{"formula": "Mg4YPt5", "sg": "P4/mmm", "xc": "r²SCAN+SOC", "average DOS within approximately ±0.4 eV of the Fermi level [states/eV per atom]": 0.303}
{"formula": "SnGeSi2O8", "sg": "P2/m", "xc": "DFT-r2SCAN", "cell length a [Å]": 4.376, "lattice constant b [Å]": 2.856, "lattice parameter c [Å]": 8.808}
{"formula": "Ta5Pd", "sg": "P4/mmm", "case": "(110) surface plane, film thickness 9.3 Å", "xc": "DFT-PBEsol", "specific surface energy [J/m²]": 2.57}
{"formula": "PdPb2", "case": "(100) slab, ≈14 Å thick, Pb → In substitution at the outermost Pb sites", "xc": "DFT-PBEsol", "mean distance to the closest neighbouring atom [Å]": 2.819, "thickness excluding van der Waals radii [Å]": 12.35, "first-neighbor distance from a substitutional site to the film's host atoms [Å]": 2.720}